Simulation summary

Nb3BiO9 (P21), spin polarization neglected by DFT (r2SCAN) -> formation energy -2.6 eV per atom
ordered K0.5Li0.5YGeS3 (P-1) by r2SCAN+rVV10 -> formation energy -1.5 eV per atom
PdRuO4 (Cmmm) by DFT (r2SCAN) -> formation energy -0.8 eV per atom
ZrAs3 (P21/m), spin polarization neglected by r2SCAN+D4 -> formation energy -0.7 eV per atom
Sr2BO8H4P (I-4) by DFT (r2SCAN) -> formation energy -2.3 eV per atom
In2Ba2B3N3 (P321) by DFT (r2SCAN) -> formation energy -0.9 eV per atom
Ac3BaSbTe3 (P4/mmm) by r2SCAN+rVV10 -> formation energy -1.8 eV per atom
ordered GaSb0.5P0.5 (I-42d) by r2SCAN+rVV10 -> formation energy -0.3 eV per atom
3R-niobium(IV) sulfide by r2SCAN+rVV10 -> formation energy -1.2 eV per atom [measured: NbS2 (phase not stated): formation enthalpy -356 kJ/mol (298.15 K)]
Hf3SbN3 (C2/m) by DFT (r2SCAN) -> formation energy -1.6 eV per atom
apatite-type V3Ba5O12F by DFT (r2SCAN) -> formation energy -3.2 eV per atom
Sr4SnTeSe (I212121) by r2SCAN+rVV10 -> formation energy -1.5 eV per atom
SnAgIr2 (Fm-3m) by DFT (r2SCAN) -> formation energy 0.2 eV per atom
SnAl2NaP3 (R3m) by r2SCAN+rVV10 -> formation energy -0.6 eV per atom
GaZnMg2AgTe5 (C2221) by r2SCAN+rVV10 -> formation energy -0.6 eV per atom
ZnBe2 (Fd-3m) by DFT (r2SCAN) -> formation energy 0.0 eV per atom
PtPr2S5 (Pbam) by DFT (r2SCAN) -> formation energy -1.6 eV per atom
ordered InW1.5Mo1.5Se1.5S1.5 (P-6), spin polarization neglected by r2SCAN+rVV10 -> formation energy -0.4 eV per atom
VLiO2 (C2/m) by r2SCAN+U -> formation energy -2.5 eV per atom
Hf3YN5 (Cm) by DFT (r2SCAN) -> formation energy -1.9 eV per atom
Th2CSb (R-3m) by DFT (r2SCAN) -> formation energy -0.7 eV per atom
InNiO3 (R3) by DFT (r2SCAN) -> formation energy -1.4 eV per atom
Al2TeO6 (P-31m) by DFT (r2SCAN) -> formation energy -2.3 eV per atom
LaAcB4C2 (R-3m) by DFT (r2SCAN) -> formation energy -0.4 eV per atom
trippkeite (copper(II) metaarsenite) by DFT (r2SCAN) -> formation energy -1.1 eV per atom
ordered Cd0.5Zn0.5Te (Pna21) by HSE06+D3 -> formation energy -0.5 eV per atom
YLa4ON4 (Cm) by r2SCAN+rVV10 -> formation energy -2.0 eV per atom
V4ScC4 (I4/m) by DFT (r2SCAN) -> formation energy -0.6 eV per atom
Hf9Ti11Si12 (P-62m) by DFT (r2SCAN) -> formation energy -0.8 eV per atom
Fe8VO3(PO4)(P2O7)3 (P1) by r2SCAN+U -> formation energy -2.2 eV per atom
Cd15Ga16SnO16N16 (P1) by hybrid DFT (HSE06) -> formation energy -0.8 eV per atom
V4WC4 (I4/m) by DFT (r2SCAN) -> formation energy -0.5 eV per atom